Computed values

orthorhombic magnesium germanium nitride(100) slab, t_film = 8.2 Å by DFT-PBE -> ionization energy 4.83 eV
Li4NF (I41/a), neutral F vacancy, 24-atom cell, from the pure elements by SevenNet-l3i5 (machine-learned potential) -> formation enthalpy 6.16 eV